{"compound": "amorphous SiO₂ with 4.1 OH/nm²", "system": "inhibitor layer of benzotriazole (bound by benzotriazole + OH* → C6H4N3* + H2O), lateral cell area: 1.45 nm²", "method": "HSE06-D3(BJ)//r2SCAN+rVV10", "remark": "r2SCAN+rVV10 missed its lab check on layers' densities and losses; one patch of a glass that a learned potential made; the full layer is unfavourable at 200 °C and 100 Pa; the slab has a lower form", "saturation coverage (until sites run out or further molecules gain over 0.6 eV less than the first) [molecules per nm²]": 2.1}